Computed values

When Sc2SnO2 (I4/mmm, tetragonal) is calculated with optPBE-vdW, the volume is 17.4 Å³ per atom.

When magnesium hafnate (R3c, rhombohedral) is calculated with r2SCAN meta-GGA, the lowest optical phonon at the zone centre (negative if imaginary) is 159.9 cm⁻¹, the mean electronic relative permittivity is 3.838, the long-wavelength refractive index (mean over directions) is 1.959 and the birefringence (extraordinary less ordinary index) is -0.026.

When ordered CuAlTe0.5Se0.5S (P1, triclinic) is calculated with DFT-LDA, the electron effective mass is 0.18 electron masses.

We ran DFT (PBEsol) on Ba3SiS5 (I4/mcm, tetragonal) and found that its calculated band gap is 2.07 eV.

When BaGe2O3 (Imma) is calculated with DFT (PBEsol), the volume is 18.3 Å³ per atom.

When CuNbO3 (C2/m, monoclinic) (ε_biax = +2% in the (001) plane, all other strains zero) is calculated with GW (G0W0 from r2SCAN), the calculated band gap is 2.28 eV. Experiment gives unstrained CuNbO3 (C2/m) a band gap of 2.0 eV (approximate value).

We ran HSE06 hybrid DFT on ScPtCuIn (F-43m, cubic) and found that its calculated band gap is 0.00 eV.

When rock-salt BaO (Fm-3m) is calculated with HSE06 hybrid DFT, the calculated band gap is 3.36 eV. Experiment gives it a band gap of 3.8 eV.

We ran r2SCAN+D3(BJ)+SOC on Sn3Se4Te2 (P-3m1) and found that its density of states within about 0.2 eV of the Fermi level is 0.152 states/eV per atom.

When V2Pt3 (I4/mmm, tetragonal) is calculated with MACE-MPA-0 (machine-learned potential), the elastic constant C44 is 79.06 GPa, the Poisson's ratio (Hill average) is 0.332, the longitudinal speed of sound in a polycrystal is 4.748 km/s, the transverse speed of sound in a polycrystal is 2.382 km/s and the elastic Debye temperature is 325.7 K.

When Zr3Ga (Pmmn, orthorhombic) is calculated with r2SCAN meta-GGA, the electron-phonon coupling constant λ is 0.904 and the electrons' mean free path at 300 K is 1.698 nm.

When Sn3GeSi2 (P-1, triclinic) is calculated with DFT (PBEsol) (remark: doubtful: it relaxed to a cell whose proportions differ from the given one's by over 8%), the volume is 27.2 Å³ per atom.

We ran r2SCAN meta-GGA on PtPbBiO6 (P312, trigonal) ((0001) plane strained biaxially by +2.4%) and found that its lattice constant a is 5.578 Å, its lattice constant c is 4.713 Å, its density is 9.250 g/cm³, its mean distance to the nearest neighbour is 2.063 Å, its shortest distance from O to its first shell of neighbours is 2.000 Å and its longest distance from O to its first shell of neighbours is 2.166 Å.

We ran PET-MAD-S 1.6 (machine-learned potential) on ordered Nb0.5Ta0.5Mo2 (Cmmm, orthorhombic) and found that its shear modulus (Hill average) is 88.97 GPa, its Young's modulus (Hill average) is 228.1 GPa, its Poisson's ratio (Hill average) is 0.282, its longitudinal speed of sound in a polycrystal is 5.141 km/s, its transverse speed of sound in a polycrystal is 2.834 km/s and its elastic Debye temperature is 369.9 K.

We ran SevenNet-0 (machine-learned potential) on Al4AsO3 (I4/mmm, tetragonal) and found that its formation energy is -1.04 eV per atom.

When Hf4CuZn (P4/mmm, tetragonal) is calculated with DFT (PBEsol), the lowest optical phonon at the zone centre (negative if imaginary) is 58.88 cm⁻¹.